Simulation summary

formula, space group, method, calculated band gap [eV]
orthorhombic InV2CoH6, No. 38, PBEsol+U, 0.00